optB88-vdW//rev-vdW-DF2 gives the dissociation of adsorbed NiCl$_{2}$ into adsorbed NiCl and Cl on N(CH$_{3}$)$_{2}$-precovered Ni/Si-terminated NiSi(111) (3.5 N(CH$_{3}$)$_{2}$/nm²) (1.16 nm² cell) (remark: the same calculation in rev-vdW-DF2 missed its lab check on clean surfaces' barriers; the layer rearranges into a higher form than its reference, and a lower one may exist) a reverse barrier height, E$_{b}$,rev, from products at infinite separation on the surface of 1.33 eV, an apparent activation energy relative to the gas-phase reactant of -2.87 eV and a ΔΔE_TS (covered − clean, each vs. gas phase) of 0.95 eV.